DFT results

Formula, Symmetry, Case, Functional, Calculated Eg bowing factor [eV]
Mg0.107Cd0.893SiAs2, I-42d, random mixed crystal, HSE, 0.12
CuB0.5Ga0.5Se2, I-42d, random mixed crystal, HSE, 1.07
CuB0.25Ga0.75Se2, I-42d, random mixed crystal, HSE, 0.91
ZnSi0.893Ge0.107As2, I-42d, random mixed crystal, HSE, -0.01
MgGe0.375Si0.625As2, I-42d, random alloy, HSE, 0.01
SnTe0.1S0.9, Pnma, random mixed crystal, HSE, 0.32
ZnSi0.25Sn0.75As2, I-42d, random mixed crystal, HSE, 0.36